Computed values

Formula  Symmetry  Theory  Calculated energy gap [eV]
VK<sub>3</sub>S<sub>4</sub>  I-43m  r2SCAN+rVV10  1.72